DFT results

MnFeCoAl (F-43m) was studied in r2SCAN, where its calculated Eg equals 0.00 eV.
Within r2SCAN, V4AlSn (Cmmm) is found to have a shear modulus μ of 81 GPa and an elastic modulus (E) of 196 GPa.
Within r2SCAN, the RbPO2F2(001) surface (Pnma) is found to have a surface formation energy of 0.13 J m-2.
LaPd2O4 (I41/a) was studied in r2SCAN (remark: the magnetic order is undecided), where its total magnetic moment per atom equals 0.07 Bohr magnetons per atom.
Na2AuSb (Cmcm) (temperature: 600, bands: hse06, carriers: holes, doping: 19) was studied in perturbation theory (r2SCAN), where its ion-clamped dielectric constant passed to AMSET equals 13.1.
Li2CdAl (Pmma) was studied in r2SCAN, where its ΔHf equals -0.24 eV/atom.
Within r2SCAN, Zr2TaC3 (I4/mmm) is found to have a crystallographic density Dx of 8.96 g/cm³, a decomposition energy (negative if stable) of 30 meV per atom, a crystal binding energy relative to isolated atoms of 7.94 eV/atom and a DOS at the Fermi level of 0.21 per eV per atom.
Cu2CoSiO5 (C2/m) was studied in Boltzmann equation in the hybrid HSE06, where its wave-like tunneling fraction of κL at room temperature from the Boltzmann transport equation with HSE06 equals 16.50 % and its average fractional linewidth Γ/ω at room temperature from the HSE06 phonon BTE equals 4.81 %.
Within r2SCAN, chalcopyrite ZnGeSb2 is found to have a shear modulus μ of 32 GPa and an elastic modulus (E) of 80 GPa.
Sc3SiC (Pm-3m) (wavelength: 365, thickness: 10) was studied in r2SCAN, for the best-conducting or the mean polarisation, where its Epl of the lowest plasmon mode (best-conducting or average polarization) equals 0.67 eV and its photon energy at which the interband ε2 reaches 1 for the best-conducting or the mean polarization equals 0.85 eV.
Mg6TiO8 (Fm-3m) was studied in r2SCAN, where its shear modulus μ equals 109 GPa and its elastic modulus (E) equals 263 GPa.
Within r2SCAN, Li4LaGe2 (P42/mnm) is found to have a calculated Eg of 0.00 eV.
hexagonal Bi2Ge2Te5 (P-3m1) was studied in rev-vdW-DF2, where its cell volume per atom equals 31.2 Å^3/atom.
Within r2SCAN, Gd2O2Te (I4/mmm) is found to have a crystallographic density Dx of 7.94 g/cm³, a decomposition energy (negative if stable) of -146 meV per atom and a crystal binding energy relative to isolated atoms of 6.38 eV/atom.
GdSbTe3 (R3m) (temperature: 300) was studied in Boltzmann equation in PET-OMat, on a structure that the potential relaxed and DFT didn't (remark: without scattering by spins), where its κ_lat along the b axis at room temperature from the phonon Boltzmann equation with a machine-learned potential equals 2.60 W/m·K and its κL along c at room temperature (MLIP-BTE) equals 0.53 W/m·K.
orthorhombic BiTaO4 was studied in r2SCAN with the gap of HSE06, with independent particles, where its n_max at 450 nm equals 2.37.